DFT results

r²SCAN+U run on Fe2Cr3O8 [P63mc] finished: net magnetization = 0.00 Bohr magnetons per atom